elementary step cyclo[CH(SiCl)CHCHCHCH]_ads → Cp_ads + SiCl_ads at the silicon-terminated Mo5Si3(110) surface | rev-vdW-DF2 (remark: not checked against measurements) | reaction energy (each species adsorbed separately): 0.34 eV